First-principles data

β-gallium(III) oxide (C2/m, no. 12), Be–F defect pair (Be_Ga–F_O), charge +1, at a 4-fold site of Ga and a 3-fold site of O, C1 symmetry, local vibrational mode: the only one, mainly a stretch of O-Be | r2SCAN (remark: its lab check passed, but had no case like this; a nearby empty level may soften the modes too much; may lie within the host's longitudinal optical band) | isotope shift of the harmonic wavenumber (¹⁸O in place of ¹⁶O at an O 1.58 Å from the defect's Be): -9.4 cm-1
bare monoclinic ZrO2(-111), C atom (bonded to 2 F and C) of intact adsorbed hexafluorobutadiene, coverage 0.75 per nm² | PBEsol ΔSCF on r2SCAN+rVV10 geometries (remark: its lab check passed, but had no case like this; at best metastable, as a reacted form is lower) | core-level C 1s binding energy (from the vacuum level of the adsorbate-free surface, calibrated to one measured line): 294.44 eV